Calculated properties

Q: What does LDA give for +2.5%-strained 3C-SiC(111) with 66.7% F and 33.3% Br coverage on its Si face (remark: counted from the hydrogen-terminated face)?
A: The surface stress change is -0.261 N/m.

Q: What does r2SCAN give for VNi2Pt7 (Pm)?
A: The calculated density is 17.72 g/cm^3, the E_coh per atom is 5.60 eV per atom and the total density of states (TDOS) at E_F is 0.722 per eV per atom.

Q: What does r2SCAN give for perovskite KZnF3 (Pm-3m)?
A: The net magnetization is 0.00 Bohr magnetons per atom.

Task: estimate the r2SCAN result for ThRhSn (P-62m).
Answer: net magnetization 0.00 Bohr magnetons per atom

Task: estimate the PBE result for LaB2 (P6/mmm).
Answer: calculated E_g 0.00 eV

Q: What does r2SCAN give for Ba2Pa2O7 (Fd-3m)?
A: The net magnetization is 0.00 Bohr magnetons per atom.

Task: estimate the r2SCAN result for a H_i center in Ni3Si5As (Imm2).
Answer: H binding energy (one added atom) -1.16 eV, lattice volume expansion due to a single hydrogen interstitial 6.5 Å^3 and difference in total cell magnetic moment (with minus without one interstitial H atom) 0.00 μ_B

Task: estimate the r2SCAN+rVV10 result for PbLaBiO6 (P312).
Answer: calculated density 7.77 g/cm^3, decomposition energy (negative if stable) 56 meV atom⁻¹ and E_coh per atom 4.79 eV per atom